{"formula": "Ba2YTaO6 (barium yttrium tantalate)", "sg": "I4/m, #87", "case": "(1 2 1) face", "xc": "DFT (r2SCAN)", "surface energy γ [J/m²]": 1.37}
{"formula": "CrTaO4 (chromium tantalate)", "sg": "I41md, #109", "xc": "r2SCAN+U", "D_calc [g/cm^3]": 7.54, "signed distance to the hull of all other phases (positive above) [meV per atom]": -21}
{"formula": "Fe6CoGe", "sg": "R-3m, #166", "xc": "r2SCAN, harmonic", "minimum optical phonon frequency at q = 0 (r2SCAN, imaginary given as negative) [1/cm]": 139, "r2SCAN frequency of the highest-lying Γ phonon before the LO-TO correction [1/cm]": 298, "r2SCAN frequency of the softest cell-doubling mode (imaginary shown as negative) [1/cm]": 70, "r2SCAN imaginary soft-mode frequency (most negative value, 0 if none) [1/cm]": 0, "maximum phonon frequency (r2SCAN) [1/cm]": 309, "first moment of the normalized r2SCAN phonon density of states [1/cm]": 217}
{"formula": "CaThI6", "sg": "P-31c, #163", "xc": "hybrid DFT (HSE06)", "calculated band gap Eg [eV]": 4.01}
{"formula": "C4H4N8", "sg": "P21/c, #14", "xc": "DFT (r2SCAN)", "ΔEf [eV per atom]": 0.15}
{"formula": "Zr5Al3N (10-10) surface", "sg": "P63/mcm, #193", "xc": "DFT (LDA)", "surface energy γ [J/m²]": 1.85}
{"formula": "beta-chromium phosphate", "sg": "Cmcm, #63", "xc": "hybrid DFT (HSE06)", "calculated band gap Eg [eV]": 4.32}
{"formula": "Ag3BiO4", "sg": "P63/mmc, #194", "xc": "DFT (r2SCAN)", "ΔEf [eV per atom]": -0.37}
{"formula": "Zr3SnO8", "sg": "P1, #1", "xc": "G0W0 with spin-orbit coupling", "calculated band gap Eg [eV]": 5.50}
{"formula": "ZrRhBi", "sg": "F-43m", "xc": "hybrid DFT (HSE06)", "calculated minimum direct band gap [eV]": 1.73}
{"formula": "ScMg2Sn", "sg": "P4/mmm, #123", "xc": "DFT (r2SCAN)", "ΔEf [eV per atom]": -0.41}
{"formula": "Gd4Te7", "sg": "P-4m2, #115", "xc": "DFT (r2SCAN)", "ΔEf [eV per atom]": -1.47}
{"formula": "Rb2SiS3", "sg": "C2/m, #12", "xc": "r2SCAN+rVV10", "total magnetic moment per atom [μB per atom]": 0.00}
{"formula": "YCrTeO6", "sg": "P-31c, #163", "xc": "hybrid DFT (HSE06)", "calculated minimum direct band gap [eV]": 4.77, "D_calc [g/cm^3]": 5.51, "signed distance to the hull of all other phases (positive above) [meV per atom]": -22}
{"formula": "LiScO2 (lithium scandate)", "sg": "I41/amd, #141", "xc": "AFQMC on cohesion (against r2SCAN)", "auxiliary-field quantum Monte Carlo correction to the cohesive energy [eV per atom]": -0.04}
{"formula": "LuAsP4", "sg": "P21/m, #11", "xc": "hybrid DFT (HSE06)", "calculated band gap Eg [eV]": 0.76}
{"formula": "Ti5SnSb2", "sg": "I4/mcm, #140", "case": "temperature: 300", "xc": "Boltzmann equation in PBEsol", "PBEsol-BTE average phonon linewidth normalized by frequency at room temperature [%]": 1.95, "relative contribution of phonon coherences to the lattice thermal conductivity at room temperature (BTE, PBEsol) [%]": 8.74}
{"formula": "Gd3ScO6", "sg": "Ia-3, #206", "xc": "hybrid DFT (HSE06)", "ΔEf [eV per atom]": -3.56}
{"formula": "BN (boron nitride)", "sg": "P63/mmc, #194", "xc": "derived from diffusion Monte Carlo on cohesion (with LDA's fixed nodes) and from the RPA on formation and cohesion (on r2SCAN's orbitals)", "cohesive-energy deficit in the random-phase approximation (RPA) [eV per atom]": 0.34}
{"formula": "KBiO2", "sg": "C2/c, #15", "xc": "DFT (r2SCAN)", "ΔEf [eV per atom]": -1.50}
{"formula": "BaSeF", "sg": "Cmce, #64", "xc": "the RPA on formation and cohesion (on r2SCAN's orbitals)", "formation energy E_f at the RPA level [eV per atom]": -2.87, "cohesive energy E_coh from ACFDT-RPA [eV per atom]": 4.50}
{"formula": "P2O3F4 (pyrophosphoryl fluoride)", "sg": "Pcca, #54", "xc": "G0W0 from r2SCAN", "calculated lowest direct G₀W₀ quasiparticle gap including SOC [eV]": 10.65, "smallest vertical gap minus band gap by single-shot GW including spin-orbit effects [eV]": 0.00}
{"formula": "Ga2Si2O7", "sg": "P-1, #2", "xc": "DFT (r2SCAN)", "shear modulus [GPa]": 72, "Young's modulus E [GPa]": 185}
{"formula": "Ni3Sn4", "sg": "C2/m, #12", "xc": "DFT-PBEsol", "B0 [GPa]": 116}
{"formula": "Fe5Ga3Ge2 (1 1 1) surface", "sg": "Cmcm, #63", "xc": "DFT (r2SCAN)", "surface energy γ [J/m²]": 1.48}
{"formula": "BaCr2As2", "sg": "I4/mmm", "xc": "DFT-PBEsol", "ΔEf [eV per atom]": -0.50}
{"formula": "CuRhTe4", "sg": "P2/m, #10", "xc": "r2SCAN0", "D_calc [g/cm^3]": 7.29, "signed distance to the hull of all other phases (positive above) [meV per atom]": 15}
{"formula": "NbCrB", "sg": "Pnma, #62", "xc": "DFT (r2SCAN)", "B0 [GPa]": 273}
{"formula": "SrMg2Sb2", "sg": "P-3m1, #164", "xc": "r2SCAN+rVV10", "calculated band gap Eg [eV]": 1.31}
{"formula": "cubic calcium fluoride", "xc": "hybrid DFT (HSE06)", "calculated band gap Eg [eV]": 9.45, "experiment": "band gap 12.0 eV (approximate value)"}
{"formula": "V5Cr4Ru", "sg": "P4/mmm", "xc": "DFT (r2SCAN)", "D_calc [g/cm^3]": 7.31, "signed distance to the hull of all other phases (positive above) [meV per atom]": 53, "cohesive energy per atom [eV per atom]": 4.46, "electronic density of states at the Fermi level N(EF) [per eV per atom]": 0.69}
{"formula": "HfGe2O6 (1 1 -1) surface", "sg": "C2/c, #15", "xc": "DFT (r2SCAN)", "ionization potential (IP) [eV]": 7.96}